Computed values

Calculations on C on Si's site next to interstitial H in alpha-quartz SiO2 in P3221 (charge -1, C1 symmetry, local vibrational mode: the 3rd highest of 6, a bend or wag of H across its bond to C) with r²SCAN yield a harmonic wavenumber of 1443 cm-1, a harmonic wavenumber (¹³C in place of ¹²C at the defect's C) of 1440 cm-1 and a harmonic wavenumber (¹⁸O in place of ¹⁶O at an O 1.40 Å from the defect's C) of 1440 cm-1.
Calculations on the band of the Mg-O stretch of OH bonded to three Mg (2 modes per cell) at the reacting site after the step O-H* + MoO2Cl2 → O-MoO2Cl* + HCl on hydroxylated MgO(111), with 13.1 bridging OH per nm² (0.9 nm² cell) with GGA-PBEsol (remark: such values missed their lab check in r2SCAN+rVV10; the product may have lower forms; less sure, as it couples to atoms that were held) yield a harmonic wavenumber (intensity-weighted mean) of 466 cm-1.
With RPBE at r2SCAN's lattice, we obtain for the O–O complex (O$_\text{i}$–O$_\text{i}$) in β-silicon nitride (charge 0, C1 symmetry, local vibrational mode: the 2nd highest of 2 found about its light atoms, in a phonon gap) (remark: its lab check passed, but had no case like this; further local modes may be missing; may lie within the host's longitudinal optical band) a harmonic wavenumber of 767 cm-1.
With r2SCAN+rVV10, we obtain for the band of the Si-H stretch of SiH bonded to Ge and two Si (one mode per cell) at the reacting site after the step H* + H* → H2(g) (at two bonded surface atoms (Si-H and Ge-H)) on H-covered Si(110) (1.3 nm² cell) (remark: the product may have lower forms) a harmonic wavenumber of 2131 cm-1, an anharmonic wavenumber (Morse estimate) of 2050 cm-1 and a harmonic wavenumber with D in place of H of 1532 cm-1.
With rev-vdW-DF2, we obtain for the band of the bend of NH bonded to N and two Ru (the lower in wavenumber of 2 such; one mode per cell) at the reacting site after the step N2H4 → NHNH2* + H* (N2H4 dissociates at a bond to H) on bare (0001)-oriented Ru (1.0 nm² cell) (remark: such values missed their lab check in r2SCAN+rVV10; the product may have lower forms) a harmonic wavenumber of 685 cm-1.
Calculations on the Sc–H complex (Sc$_\text{Si}$–H$_\text{i}$) in 4H-silicon carbide (4H polytype, charge 0, Cs symmetry, local vibrational mode: the 2nd highest of 4, a bend or wag of H across its bond to C) with PBEsol at r2SCAN's lattice yield a harmonic wavenumber of 997 cm-1.
With PBEsol at r2SCAN's lattice, we obtain for O in an interstitial position (O$_\text{i}$) in 2H-aluminum nitride (charge 0, Cs symmetry, local vibrational mode: the only one) a harmonic wavenumber of 1029 cm-1.
Calculations on the band of the antisymmetric Hf-O stretch of O bonded to three Hf (mixed with the skeletal bend at Hf bonded to Cl and six O; one mode per cell) at the reacting site before the step O-HfCl3* + H2O → O-HfCl2(OH)* + HCl (earlier: HfCl4 binds at O-H and loses Cl as HCl) on hydroxylated m-HfO$_{2}$($\bar{1}$11) with 2.3 terminal and 2.3 bridging OH groups per nm² (1.3 nm² cell) with r2SCAN+rVV10 (remark: such values missed their lab check in r2SCAN+rVV10) yield a harmonic wavenumber of 668 cm-1 and a harmonic wavenumber with D in place of H of 678 cm-1.
Calculations on gaseous CHCl⁻ (doublet, anion of: chloromethylene) with ωB97X-D3(BJ) yield a harmonic wavenumber (mode 1 of 3 in ascending order) of 492 cm-1, a harmonic wavenumber (mode 2 of 3 in ascending order) of 1148 cm-1 and a harmonic wavenumber (mode 3 of 3 in ascending order) of 2813 cm-1.
Calculations on C on Al's site next to interstitial O in alpha-Al2O3 in R-3c (charge -3, C1 symmetry, local vibrational mode: the 2nd highest of 3, mainly a stretch of O-C) with HSE06 at r2SCAN's lattice (remark: its lab check passed, but had no case like this) yield a harmonic wavenumber of 1597 cm-1.
Calculations on gaseous TaHCl (name: chlorohydridotantalum) with ωB97X-D3(BJ) (remark: a ground state's spin is unsure) yield a harmonic wavenumber (mode 1 of 3 in ascending order) of 334 cm-1, a harmonic wavenumber (mode 2 of 3 in ascending order) of 403 cm-1 and a harmonic wavenumber (mode 3 of 3 in ascending order) of 1790 cm-1.